| Formula | Space group | Functional | Calculated band gap [eV] |
|---|---|---|---|
| GaB$_2$N$_2$As | No. 42 | DD-PBE0 | 1.4 |